| Compound | Symmetry | Functional | Result |
|---|---|---|---|
| Mg2CrRh9 | P4/mmm, tetragonal | r²SCAN with spin–orbit coupling | magnetic anisotropy constant K 0.12 MJ/m³; magnetocrystalline anisotropy energy 0.12 meV per magnetic atom |
| C6H12N2O8S3Zn | P21 | r²SCAN+rVV10 shifted to the HSE06 gap | photon energy at which the direct absorption coefficient reaches 1 μm⁻¹ 4.11 eV; calculated absorption threshold measured from the band-gap energy 0.00 eV; photon energy at which the direct absorption coefficient reaches 10 μm⁻¹ 4.16 eV; α_direct at λ = 589 nm 0.00 per μm; η_max of an ideal 0.5 μm thick solar cell (direct transitions only) 0.0 % |